DFT results

Formula	Space group	Case	Functional	Calculated largest E_g near the Fermi energy [eV]	Calculated electronic gap between occupied and empty levels [eV]
AuSiAs	P1	point defect Sn_{Si} (site 2 of 2), 1/12 substitution	r2SCAN0	1.536	1.536